Computed values

* MgGa₂ (space group Cmmm, no. 65): r2SCAN Ga 4s electron count per atom (filled states) 1.3, mean energy of the filled gallium 4s states measured from the Fermi level -5.77 eV, Ga 4p electron count per atom (filled states) 2.3, mean energy of the filled gallium 4p states measured from the Fermi level -3.70 eV
* In₂NbCl₄F₂ (space group C2/m, no. 12): r2SCAN+rVV10 In 5s electron count per atom (filled states) 1.9, mean energy of the filled indium 5s states measured from the valence band edge -2.93 eV, In 5p electron count per atom (filled states) 0.5, mean energy of the filled indium 5p states measured from the valence band edge -4.44 eV, Nb 4d electron count per atom (filled states) 2.9, mean energy of the filled niobium 4d states measured from the valence band edge -4.52 eV
* PtInGe (space group P4/nmm, no. 129): r2SCAN Pt 5d electron count per atom (filled states) 9.0, mean energy of the filled platinum 5d states measured from the Fermi level -3.93 eV, In 5s electron count per atom (filled states) 1.1, mean energy of the filled indium 5s states measured from the Fermi level -6.06 eV, In 5p electron count per atom (filled states) 2.0, mean energy of the filled indium 5p states measured from the Fermi level -3.89 eV
* KNaZnO₂ (space group C2/c, no. 15): r2SCAN K 3p electron count per atom (filled states) 6.0, mean energy of the filled potassium 3p states measured from the valence band edge -13.29 eV, Zn 3d electron count per atom (filled states) 10, mean energy of the filled zinc 3d states measured from the valence band edge -4.66 eV, O 2p electron count per atom (filled states) 5.4, mean energy of the filled oxygen 2p states measured from the valence band edge -1.58 eV